First-principles data

DFT (r2SCAN) predicts that orthorhombic GaInSr2O5 (Cmc2_1, orthorhombic) has an average frequency weighted by the Sr partial VDOS of 150 1/cm, an average frequency weighted by the In partial VDOS of 170 1/cm, an average frequency weighted by the Ga partial VDOS of 242 1/cm and an average frequency weighted by the O partial VDOS of 395 1/cm. DFT (r2SCAN) predicts that hexagonal GaCa3Na3P4 (P6_3mc, hexagonal) has an average LO phonon energy of 35 meV.